GGA-PBEsol run on Tl2AlInSe4 [I-42m], (100) surface, 4.0 Å film finished: surface energy = 0.23 J/m²
r²SCAN+D4 run on corundum (Al2O3), (0001) slab, d_slab = 4.3 Å (remark: doubtful: it includes the strain energy of another functional's geometry) finished: surface energy = 2.19 J/m² [measured: Al2O3 (R-3c): mean surface energy 1 J/m² (from equilibrium with liquid nickel, sessile drop)]
DFT-LDA run on (100) ordered In0.5Al0.5P surface [P-4m2], d_slab = 6.0 Å finished: ionization potential = 5.49 eV
GGA-PBE run on (11-20) ordered InP0.8As0.2 surface [R3m], d_slab = 4.2 Å finished: mean distance to the nearest neighbour = 2.525 Å, distance between the film's outermost nuclei = 2.897 Å, shortest distance between two atoms = 2.509 Å
GGA-PBEsol run on (11-20) TaWMo surface [P3m1], d_slab = 11.3 Å (remark: doubtful: it includes the strain energy of another functional's geometry) finished: surface energy = 3.21 J/m²
GGA-PBEsol run on PbCdS2 [Pmn21], Bi-on-Pb substitution, with 12.5% bismuth finished: lattice constant a = 3.878 Å, lattice constant b = 7.119 Å, lattice constant c = 6.803 Å, mean distance from the doped site to its 6 nearest neighbours = 2.857 Å, change in volume per atom = -0.626 %
GGA-PBE run on (001) cubic V4GaS8 surface, d_slab = 4.9 Å finished: net magnetic moment = 0.23 μB per atom
GGA-PBE run on GeSi2N4 [Cc], neutral N vacancy (site 1 of 4), 28-atom supercell finished: mean outward shift of the defect site's first shell of neighbours = -0.072 Å, largest shift of a host atom = 0.349 Å
GGA-PBE run on Zn2Al5 [C2/m], Ga-on-Zn substitution, sublattice concentration 1/10 finished: lattice constant a = 9.610 Å, lattice constant b = 2.869 Å, lattice constant c = 8.351 Å, mean distance from the doped site to its 12 nearest neighbours = 2.869 Å, change in volume per atom = 0.430 %
GGA-PBE run on Na2ZnGeO4 [C2/m], (010) surface, 4.5 Å film finished: calculated band gap = 0.87 eV
GGA-PBEsol run on CoAgAl2 [P4/mmm] finished: volume = 13.6 Å³ per atom
PBE+D3 run on (110) fluorite-type AuGa2 surface, d_slab = 4.4 Å (remark: doubtful: it includes the strain energy of another functional's geometry) finished: surface energy = 0.98 J/m²
PBE+D3(BJ) run on NbSe2 [R-3m], sheet, 1 layer finished: cleavage energy = 0.57 J/m²
r²SCAN run on CoNiAl2 [P4/mmm] finished: density of states within about 0.4 eV of the Fermi level = 0.524 states/eV per atom
rev-vdW-DF2 run on PbHgSe2 [R3m] finished: formation energy = -0.15 eV per atom
rev-vdW-DF2 run on Ge2SbAsTe5 [P3m1], neutral As-on-Ge antisite (site 2 of 2), 36-atom cell, from the pure elements finished: formation energy = 0.67 eV
PBE0@PBE run on (010) PbCd4S5 surface [C2/m], d_slab = 3.9 Å finished: ionization potential = 6.58 eV
GGA-PBE run on (001) GeO2 surface [C2/m], d_slab = 12.8 Å finished: calculated smallest direct gap = 1.725 eV [measured: bulk GeO2 (rutile, P42/mnm): band gap 4.68 eV]
r²SCAN+D3(BJ)-ATM run on B11 ZrAg [P4/nmm], Pd substituting for Ag, 1 in 16 (remark: doubtful: it includes the strain energy of another functional's geometry) finished: substitution energy = -1.14 eV
PBE+D3(BJ) run on ordered MoSe0.5Te1.5 [Pm], nanosheet, 1 layer thick finished: formation energy = -0.26 eV per atom
GGA-PBE run on B1 CdS (remark: doubtful: it includes the strain energy of another functional's geometry) finished: formation energy = -0.49 eV per atom [measured: CdS (greenockite, P63mc): formation enthalpy -161.9 kJ/mol (298.15 K)]
GGA-PBE run on MoN, (11-20) film, about 9 Å thick, with Ti for the outermost Mo finished: net magnetic moment = 0.09 μB per atom
GGA-PBE run on InSb, (110) film, about 9 Å thick, with P for the outermost Sb finished: ionization potential = 4.86 eV
DFT-LDA run on rammelsbergite (NiAs2) [Pnnm], (010) surface, 11.5 Å film (remark: doubtful: it includes the strain energy of another functional's geometry) finished: surface energy = 1.30 J/m²
revPBE run on PtNiGeSi [Pmc21], (010) surface, 18.0 Å film (remark: doubtful: it includes the strain energy of another functional's geometry) finished: surface energy = 1.53 J/m²
CHGNet 0.3.0 (machine-learned potential) run on (11-20) CSi3 surface [P3m1], d_slab = 8.4 Å finished: surface energy = 0.69 J/m²
GGA-PBE run on (11-20) Ga2BAs3 surface [P3m1], d_slab = 3.9 Å finished: surface energy = 0.32 J/m²
r²SCAN run on Ti5Nb [Cm], (010) surface, 7.1 Å film finished: surface energy = 2.09 J/m²
r²SCAN+D3(BJ)-ATM run on Ga2NAs [P3m1], C substituting for N (site 2 of 2), 1 in 8 finished: calculated gap between filled and empty levels = 0.000 eV
GGA-PBEsol run on BaSrPt2As2 [P-3m1], neutral Ba vacancy, 24-atom cell, from the pure elements finished: formation energy = 4.02 eV
PBE+U run on anatase TiO2 [I41/amd], (110) surface, 8.0 Å film finished: ionization potential = 6.89 eV [measured: TiO2 (anatase, I41/amd): ionisation energy 7.3 eV (valence band maximum relative to vacuum)]
GGA-PBEsol run on CdZnO2 [P3m1], (11-20) surface, 5.2 Å film finished: calculated band gap = 1.11 eV